First-principles data

r2SCAN+rVV10 run on α-cristobalite SiO2(101) with 4.9 single silanols per nm², band of the Si-O stretch of OH bonded to Si (mixed with the bend of OH bonded to Si; the lower in wavenumber of 2 such; one mode per cell) at the reacting site after the step Hf-O-H* + SiH3(NiPr2) → Hf-O-SiH3* + HNiPr2 (earlier: HfCl4 binds at O-H and loses Cl as HCl, then H2O replaces the grafted group's Cl with OH, releasing HCl (three times)), 1.6 nm² cell (remark: such values missed their lab check in r2SCAN+rVV10; the product may have lower forms) finished: ν̃_harm = 924 1/cm